{"compound": "amorphous SiO2 with 2.1 OSiMe3 and 2.1 OH per nm²", "system": "O atom (in CH2O2; bonded to C, and to Si of the surface) of reacted HCOOH (turned into C2H5O2 (with CH3 from the slab, on Si)), surface coverage 0.69 nm⁻²", "method": "HSE06 ΔSCF on r2SCAN+rVV10 geometries", "remark": "its lab check passed, but had no case like this; one small patch, and a learned potential made the glass; the surface is metastable, as it has a lower form; other products may be lower", "O 1s binding energy (referenced to the vacuum level of the adsorbate-free surface, calibrated to one measured line) [eV]": 536.62, "oxygen 1s core-electron binding energy shift (ΔCEBE) from the same level in the substrate [eV]": -0.92}